Calculated properties

Task: estimate the r2SCAN result for W2Rh5Pt in Amm2, no. 38.
Answer: absorption of a small sphere in water (400 to 700 nm) 5.5 μm²/μm³ and absorption of a small sphere in water (700 to 1350 nm) 2.7 μm²/μm³